Calculated properties

Cs1 I6 Rb1 Sn1 [P4/nmm, #129] was studied in vdW-DF2, where its energy relative to the F-43m order equals -0.872 meV/atom.

Within SevenNet-0 (machine-learned potential), Ba1 Cd1 Na1 Sb1 [P42/mmc, #131] is found to have an energy relative to the F-43m order of 22.01 meV/atom.

As1 Ir1 Zr1 [P42/mmc, #131] was studied in PET-OMat-S (machine-learned potential), where its energy relative to the F-43m order equals 302.8 meV/atom.

Co1 Ga1 Ru1 Ta1 [P-43m, #215] was studied in SOGGA (remark: doubtful: it includes the strain energy of another functional's geometry), where its energy relative to the F-43m order equals -42.06 meV/atom.

Within WC, Al1 Cu1 Ir1 Zr1 [P-43m, #215] (remark: doubtful: it includes the strain energy of another functional's geometry) is found to have an energy relative to the F-43m order of 63.83 meV/atom.

Within HSE06, MgMnCoPt [P-43m] (remark: doubtful: it includes the strain energy of another functional's geometry) is found to have an energy relative to the F-43m order of 56.65 meV/atom.

Al1 Ir1 Li1 Nb1 [P4/nmm, #129] was studied in RPA@r²SCAN, where its energy relative to the F-43m order equals 218.2 meV/atom.

Within PET-OMat-S (machine-learned potential), TiCoNiAl [P4/nmm] is found to have an energy relative to the F-43m order of 77.05 meV/atom.

O4 Si1 Sn1 [R3m, #160] was studied in HSE06 (remark: doubtful: two programs disagree under PBEsol), where its energy relative to the F-43m order equals 2.433 meV/atom.

Within optB86b-vdW, Cu1 Mg1 Ru1 Ta1 [P4222, #93] (remark: doubtful: it includes the strain energy of another functional's geometry) is found to have an energy relative to the F-43m order of -47.23 meV/atom.

Within OFR2, Ag1 Bi1 Sn1 [P-43m, #215] (remark: doubtful: it includes the strain energy of another functional's geometry) is found to have an energy relative to the F-43m order of -4.571 meV/atom.

H1 N1 Zr1 [P4/nmm, #129] was studied in LDA (remark: doubtful: it includes the strain energy of another functional's geometry), where its energy relative to the F-43m order equals 184.0 meV/atom.

Within HSE03, MgLaYAl [P-43m] (remark: doubtful: it includes the strain energy of another functional's geometry) is found to have an energy relative to the F-43m order of 18.34 meV/atom.

Within N12-SX, KBaHgSb [P4/nmm] (remark: doubtful: it includes the strain energy of another functional's geometry) is found to have an energy relative to the F-43m order of 3.762 meV/atom.

KRbNaHoF6 [P4/nmm] was studied in B3LYP (remark: doubtful: it includes the strain energy of another functional's geometry), where its energy relative to the F-43m order equals 44.77 meV/atom.

Within SG4, Mg1 Pt1 Rh1 Sc1 [P4/nmm, #129] (remark: doubtful) is found to have an energy relative to the F-43m order of -13.32 meV/atom.

Within PET-OMAD-S (machine-learned potential), Ga1 Li1 Pt1 Ti1 [P42/mmc, #131] is found to have an energy relative to the F-43m order of 169.7 meV/atom.

Within MACE-MPA-0 (machine-learned potential), Co1 Li1 Si1 Zr1 [P4/nmm, #129] is found to have an energy relative to the F-43m order of 200.4 meV/atom.

Au1 Cu1 In1 Ni1 [P4222, #93] was studied in LDA (VWN) (remark: doubtful: it includes the strain energy of another functional's geometry), where its energy relative to the F-43m order equals -1.037 meV/atom.

Au1 Sb1 Sn1 [P-43m, #215] was studied in HSE06 (remark: doubtful: it includes the strain energy of another functional's geometry), where its energy relative to the F-43m order equals 19.82 meV/atom.

Co1 Ga1 Ni1 Ta1 [P42/mmc, #131] was studied in r2SCAN (remark: doubtful: it includes the strain energy of another functional's geometry), where its energy relative to the F-43m order equals -64.44 meV/atom.

RuFeCoGa [P42/mmc] was studied in HSE03 (remark: doubtful: it includes the strain energy of another functional's geometry), where its energy relative to the F-43m order equals -38.22 meV/atom.

Fe1 Hf1 Mn1 Rh1 [P4222, #93] was studied in mBEEF (remark: doubtful: it includes the strain energy of another functional's geometry), where its energy relative to the F-43m order equals 27.48 meV/atom.

Within PBEsol, As1 Rh1 Th1 [P-42m, #111] is found to have an energy relative to the F-43m order of 388.8 meV/atom.

Within RPA@r²SCAN, NbIrCuAl [P4/nmm] is found to have an energy relative to the F-43m order of 95.14 meV/atom.